Calculated properties

DFT (PBEsol) gives a (1 0 0) slab of BiS$_{3}$Sc (space group P2$_{1}$/m) (film 6.1 angstroms in thickness) an electron affinity of 4.22 eV.
DFT (r2SCAN) gives Se$_{7}$SiW$_{4}$ (space group C2/m) (middle pair) (remark: doubtful: it includes the strain energy of another functional's geometry) an interaction energy of the pair (negative for attraction) of -0.316 eV.
DFT (r2SCAN) predicts that the point defect $\mathrm{Fe_{Cd}}$ in chalcopyrite cadmium silicon arsenide (space group I$\bar{4}$2d) (1 out of 8) has a substitution energy of 0.98 eV.
DFT (r2SCAN) gives the point defect $\mathrm{Sb_{Se}}$ in H$_{2}$HfSe (space group R3m) (1 out of 16) a lattice constant a of 3.475 Å, a lattice constant c of 13.85 Å, a mean distance from the doped site to its 14 nearest neighbours of 2.927 Å and a change in volume per atom of 0.857 %.